{"compound": "rhombohedral La2ScFeO6", "space_group": "R-3, No. 148", "system": "under 5 GPa", "method": "mBJ", "largest spin moment on one atom [μB]": 0.898}
{"compound": "rhombohedral ordered Sc0.4In0.2Al0.4N", "space_group": "R3m, No. 160", "system": "R3m atomic arrangement with 12% mixed pairs", "method": "GGA-PBEsol", "volume [Å³ per atom]": 10}
{"compound": "TaMoO4", "space_group": "P21/c", "method": "GGA-PBEsol", "mean distance from the Mo site to its 6 nearest neighbours [Å]": 2.024}
{"compound": "tetragonal WCrO6", "space_group": "P4mm, No. 99", "system": "in the unit cell of WMoO6", "method": "HSE", "remark": "doubtful: the gap is so narrow that the bands may be crossed or inverted", "calculated smallest direct gap [eV]": 0.060}